Simulation summary

- SnSi2 in Imma, in the unit cell of GeSi2: DFT-PBEsol ⟨dNN⟩ 2.316 Å, average nearest-neighbor distance at the 4-coordinate Sn site 2.566 Å
- Ti3MoAl8 in Imm2, +3% (001) biaxial strain, out-of-plane dimension fixed: DFT-PBEsol ⟨dNN⟩ 2.726 Å, minimum first-shell distance around Ti 2.749 Å, longest Ti bond length in the first coordination shell 3.058 Å
- LaH2F in P4/mmm, on the lattice of YH2F: DFT-PBEsol ⟨dNN⟩ 2.123 Å, average nearest-neighbor distance at the 6-coordinate La site 2.126 Å
- ordered In0.5Ga0.5S0.375Se0.625 in P3m1, shear strain of +6.75% between the [1-100] and [0001] directions: PBE+D3(BJ) (remark: doubtful: the cell's symmetry or starting geometry may have kept it from a lower structure) ⟨dNN⟩ 2.521 Å, minimum first-shell distance around Se 2.490 Å, longest Se bond length in the first coordination shell 2.618 Å
- PtPdGe2 in Pmc2_1, +3% [001] uniaxial strain, lateral dimensions fixed: DFT-PBEsol ⟨dNN⟩ 2.507 Å, minimum first-shell distance around Pt 2.493 Å, longest Pt bond length in the first coordination shell 3.045 Å
- ordered Hf0.5Ti0.5S2 in Cmmm, in the unit cell of HfTiSe4: DFT-r2SCAN ⟨dNN⟩ 2.499 Å, average nearest-neighbor distance at the 3-coordinate S site 2.587 Å
- CeB3C3 in R3m, +3% (0001) biaxial strain, out-of-plane dimension fixed: DFT-PBEsol ⟨dNN⟩ 1.693 Å, minimum first-shell distance around B 1.543 Å, longest B bond length in the first coordination shell 1.620 Å
- Sr2MgB2O6 in C2/m, +1.5% (010) biaxial strain, out-of-plane dimension fixed: DFT-PBE ⟨dNN⟩ 1.684 Å, minimum first-shell distance around O 1.387 Å, longest O bond length in the first coordination shell 1.401 Å